DFT results

Crystal  Space group  Case  Functional  Remark  DOS within ~0.2 eV of EF [states/eV per atom]
orthorhombic GaZn2LaGe  No. 44  (100) face, 8.5 Å thick  PBEsol  doubtful  0.466